{"formula": "CdZnPt2F12", "sg": "P-1", "case": "-4.5% biaxial strain in the (001) plane, other dimensions held", "xc": "DFT-PBE", "E(ε) − E(0) [meV per atom]": 16.29, "average in-plane stress (σ_xx + σ_yy)/2 (tensile > 0) [GPa]": -4.207}
{"formula": "orthorhombic lead(II) oxide (PbO)", "sg": "Pmn21", "case": "biaxially strained by +1.5% in the (010) plane", "xc": "DFT (LDA)", "remark": "doubtful", "E(ε) − E(0) [meV per atom]": 3.915, "average in-plane stress (σ_xx + σ_yy)/2 (tensile > 0) [GPa]": 2.355}